DFT results

According to PBEsol on HSE06 geometries, a Rh atom occupying a Ti lattice site (RhTi) in antiferrodistortive TiSrO$_{3}$ (charge 0, spin 1/2, about C1 symmetry, nucleus: Sr with 12 O at 2.64 to 2.88 Å, 3.36 Å from the atom with the most spin) (remark: some of the distortion may be the host's own) has an electric quadrupole coupling constant of strontium-87 of -5.63 MHz and a spin density integrated over the atom's Voronoi cell of 0.001 electrons.